DFT results

Fe4Sb4Se3S (P1)
functional: r2SCAN
atomic volume: 17.6 A^3/atom

monoclinic PdNb₂Se₆ (C2/m), under biaxial strain of -1.5% in the (100) plane
functional: rVV10
atomic volume: 22.5 A^3/atom